Computed values

compound & space group & theory & result \\
\hline
MgMoO4 & Cmcm & DFT (r2SCAN) & C44 51.7 GPa; C55 44.1 GPa; C66 38.4 GPa \\
lithium zirconium chloride (LiZrCl4) & P2/m, #10 & r2SCAN+rVV10 & magnetic moment on the zirconium atom 0.09 μ_B \\
Pt3GeBi2 & Cmcm & DFT (r2SCAN) & magnitude of the Bi quadrupole coupling constant 95.6 MHz; highest Bi NQR frequency 15.0 MHz \\
Mn2NiPd8 intermetallic & C2/m, #12 & r2SCAN + spin-orbit coupling & magnetocrystalline anisotropy energy per unit volume 0.14 MJ/m³; MAE 0.048 meV per magnetic atom; spin magnetization 0.13 T \\
Ca4HgBr8 & C2/m & r2SCAN+rVV10 & formation energy -2.08 eV atom⁻¹ \\
silver cobalt fluoride (AgCoF3) & R-3c, #167 & r2SCAN+U & energy separation to the next valence band of the same spin 0.00 eV \\
Ba2Sr6RhPd intermetallic & Fm-3m, #225 & DFT (r2SCAN) & bulk modulus 19.5 GPa \\
KTlGa2Br8 & R-3 & r2SCAN+rVV10 & theoretical minimum vertical gap between the valence and conduction bands 4.16 eV; theoretical band gap with SOC 4.02 eV \\
Li2Pd(OH)6 & P-3 & r2SCAN+rVV10 & energy offset between the first and second valence bands 0.33 eV \\
In2GeTe & I-42d, #122 & r2SCAN+rVV10 & bandgap pressure coefficient α_P 113 meV/GPa; theoretical dE_g/d ln V -5.14 eV; theoretical volume deformation potential of the minimum direct band gap -5.14 eV; bulk modulus 45.4 GPa \\
Mg3IrAg & Cmcm & DFT (r2SCAN) & density of states at the Fermi level with spin-orbit coupling 0.34 per eV per atom \\
TlHgAsS3 & Cmce & r2SCAN+rVV10 & bandgap pressure coefficient α_P -133 meV/GPa; theoretical dE_g/d ln V 3.78 eV; theoretical volume deformation potential of the minimum direct band gap 0.94 eV; bulk modulus 28.3 GPa \\